1. gold antimonide Au3Sb2 [R-3m, rhombohedral], (11-20) face, 5.9 Å film: GGA-PBEsol work function φ 4.51 eV
2. ordered GaTe0.5Se0.5 [Pnma, orthorhombic]: PBEsol+D3 ΔEf -0.42 eV per atom
3. lithium bromide LiBr [P4_2/mnm, tetragonal], Se(Br), 1 in 16: r²SCAN total spin moment per cell 0.998 μ_B, highest spin magnetic moment among all atomic sites 0.511 μ_B
4. Al10As5P3Sb2 [Pm, monoclinic]: r²SCAN density of electronic states g(E) within roughly 0.4 eV on either side of the Fermi level 0.265 states/eV per atom
5. V2Mn3Ru3 [R3m], neutral Ru vacancy (site 2 of 3), 32-atom cell: r²SCAN (remark: doubtful) average outward breathing displacement of the defect's nearest neighbours -0.041 angstrom, maximum atomic displacement in the host lattice 0.318 angstrom
6. BaAl2Sn2 [I4/mmm], (100) surface, 4.7 Å film: r²SCAN (remark: doubtful: it includes the strain energy of another functional's geometry) surface energy σ 0.61 J/m^2
7. Nb-V-Mo compound Nb4V2Mo3 [P-3m1, trigonal], (0001) face, 16.3 Å film: r²SCAN surface energy σ 3.01 J/m^2
8. monoclinic WO3 [P21/c], As substituting for W (site 2 of 2), 1 in 8: r²SCAN (remark: doubtful) total spin moment per cell 0.333 μ_B, highest spin magnetic moment among all atomic sites 0.041 μ_B
9. CdI2-type SiS2 [P-3m1], sheet, 3 layers: r2SCAN+rVV10 directional harmonic mean hole mass ⟨1/mh*⟩⁻¹ 0.339 mₑ
10. Mn-Fe-Pd-Ni compound MnFe2PdNi2 [P4/mmm, tetragonal]: r2SCAN+rVV10 computed band gap Eg 0.00 eV
11. Nb-Ru-Al compound Nb3Ru4Al [P4/mmm, tetragonal], (110) face, 6.5 Å film: HSE work function φ 4.60 eV
12. chalcopyrite CuGaTe2 [I-42d, tetragonal], Sn(Cu), 1 in 8: r²SCAN lattice constant c 12.30 angstrom, mean dopant–neighbour distance over the 4 closest atoms 3.016 angstrom, relative change in volume per atom 3.492 %
13. zirconium titanium germanide ZrTi6Ge4 [R-3m, rhombohedral]: r²SCAN average volume per atom 16.5 Å³ per atom
14. Y-Hf-Pt-Ga compound YHfPt4Ga2 [P-6m2, hexagonal]: r2SCAN+SOC density of electronic states g(E) within roughly 0.2 eV on either side of the Fermi level 0.458 states/eV per atom
15. Hf2ZrCoNi2Al3 [Amm2, orthorhombic]: GGA-PBEsol compression modulus 155 GPa
16. Ti2Pd2In [P4/mbm], (100) surface, 14.7 Å film: GGA-PBEsol density of electronic states g(E) within roughly 0.2 eV on either side of the Fermi level 1.112 states/eV per atom
17. calcium iron germanide CaFe6Ge6 [P6/mmm, hexagonal]: OFR2 density of electronic states g(E) within roughly 0.4 eV on either side of the Fermi level 0.764 states/eV per atom, highest spin magnetic moment among all atomic sites 1.815 μ_B
18. CuGe2As3 [Imm2], (010) surface, 5.9 Å film: PET-OMAD-S (machine-learned potential) surface energy σ 0.67 J/m^2
19. tungsten titanium oxide WTiO4 [P2_12_12, orthorhombic], (100) face, 9.3 Å film: HSE (remark: doubtful: it includes the strain energy of another functional's geometry) surface energy σ 0.71 J/m^2
20. Mg-Zr-Rh compound Mg2ZrRh [P4mm, tetragonal], neutral V(Mg) (13-fold site), 32-atom cell, from the pure elements: PET-OMat-S (machine-learned potential) E_form 1.41 eV
21. Pd2Ge3 [Pnma], (100) surface, 8.4 Å film: r²SCAN surface energy σ 1.49 J/m^2
22. ordered Ba0.875Ca0.125 [Fm-3m, cubic], neutral V(Ba) (next to 10 Ba and 2 Ca), 32-atom cell: r²SCAN density of electronic states g(E) within roughly 0.4 eV on either side of the Fermi level 1.700 states/eV per atom
23. titanium nitride Ti2N [P-31m, trigonal], (10-11) face, 12.9 Å film: r2SCAN+D3(BJ) work function φ 2.96 eV
24. V-Ru compound V7Ru5 [Cmmm, orthorhombic]: PET-MAD-S 1.6 (machine-learned potential) compression modulus 191 GPa